- cubic magnesium peroxide, compare: mixture: PBE against the same mixture PBE energy relative to the mixture of competing phases 117 meV per atom
- Si₂CN₄ (Aea2, no. 41), compare: mixture: PBE against the same mixture PBE energy relative to the mixture of competing phases 79 meV per atom